Simulation summary

- rock-salt TiN, ε_[110] = -1.2%, uniaxial: MEAM (force field) (remark: without LO-TO splitting) ω_max(Γ) 558 cm^-1